DFT results

YNi$_{3}$Ga$_{2}$ (space group P6/mmm) by r²SCAN => energy of the highest-frequency phonon mode 40 meV
TiTaN (space group P3m1) by PBEsol + SOC => energy of the highest-frequency phonon mode 74 meV
ZrNbC$_{2}$ (space group R-3m) by r²SCAN => energy of the highest-frequency phonon mode 84 meV
ZrTiSbP (space group P6$_{3}$mc) by PBEsol + SOC => energy of the highest-frequency phonon mode 50 meV